[HSE06 hybrid DFT] Ni3Pd2PtMnFe [Pm, No. 6], at a pressure of 4.5 GPa (remark: doubtful: the cell isn't fully relaxed): density of states within about 0.2 eV of the Fermi level = 0.362 states/eV per atom, spin polarisation near the Fermi level = -34.74 %, largest spin moment on one atom = 4.207 μB
[PBEsol+D3] Ga2S3 [I41md], -1% uniaxial strain along [001] (remark: doubtful): mean electron effective mass = 0.32 electron masses
[PET-OMat-S (machine-learned potential)] Al4V [I4/m, No. 87]: formation energy = -0.16 eV per atom
[DFT (PBEsol)] InZnAsSe [R3m, No. 160]: bulk modulus = 58 GPa